First-principles data

crystal, system, functional, remark, initial-state ΔBE(O 1s) vs. the O mean in the defect-free film [eV], "O 1s binding energy shift in the initial-state approximation, relative to the same atom without the defect [eV]"
low-density amorphous structure of InGaZnO4 at 4.75 grams per cubic centimetre, "O atom (bonded to 1 In, 1 Ga and 1 Zn; 3.28 Å from the defect) at an O vacancy (charge +2; the missing O was bonded to 1 In and 3 Zn; nearest metals In at 2.0 Å, Zn at 2.0 Å, Zn at 2.3 Å, Zn at 3.1 Å and Zn at 3.2 Å)", r2SCAN meta-GGA, "not checked against measurements; a learned potential made the glass; without the cell's charged background, about 0.2 eV higher per unit of positive charge; with the core hole its sign may differ", 0.29, 0.19